r²SCAN+rVV10 predicts that C14H14CoN2O8 (P-1) has an electron mass (at 24° from the normal to the bc plane) of 1.5 m_e, an electron mass (at 19° from c) of 1.8 m_e and an electron mass (at 3° from the normal to the ac plane) of 43 m_e.

r²SCAN+rVV10 gives BN (#42) an electron mass (along c) of 0.22 m_e, an electron mass (along b) of 0.73 m_e and an electron mass (along a) of 2.2 m_e.

r²SCAN+rVV10 predicts that Rb2KNpCl8 (#10) has an electron mass (along c) of 26 m_e.

r²SCAN+rVV10 gives C9H18O5 (#4) an electron mass (at 9° from the normal to the bc plane) of 1.2 m_e, an electron mass (along b) of 1.6 m_e and an electron mass (at 9° from c) of 4.6 m_e.

r²SCAN+rVV10 predicts that Cs3Pb2Cl4F3 (Imm2) has an electron mass (along c) of 0.19 m_e and an electron mass (along a) of 8.8 m_e.

r²SCAN+U gives Ca2ScMoO6 (#14) an electron mass (along b) of 0.70 m_e, an electron mass (along a) of 0.86 m_e and an electron mass (normal to the ab plane) of 7.9 m_e.

r²SCAN+rVV10 gives Ag3CuCl4 (#121) an electron mass (in the ab plane) of 0.27 m_e and an electron mass (along c) of 0.33 m_e.

r²SCAN+rVV10 gives Rb2LiPa2Se6 (#12) an electron mass (along b) of 4.0 m_e and an electron mass (along a) of 6.8 m_e.

r²SCAN predicts that Na3USn2S6 (#12) has an electron mass (along b) of 10 m_e, an electron mass (at 8° from [10−1]) of 19 m_e and an electron mass (at 10° from [101]) of 37 m_e.

r²SCAN+U gives Mo5O14 (P-1) an electron mass (along [110]) of 0.53 m_e and an electron mass (at 12° from [1−10]) of 12 m_e.

r²SCAN predicts that LiTeF5 (#9) has an electron mass (at 10° from a) of 1.2 m_e, an electron mass (along b) of 1.5 m_e and an electron mass (at 10° from the normal to the ab plane) of 1.8 m_e.

r²SCAN+rVV10 gives RuBrF3 (Cmmm) an electron mass (along a) of 7.2 m_e, an electron mass (along b) of 8.1 m_e and an electron mass (along c) of 45 m_e.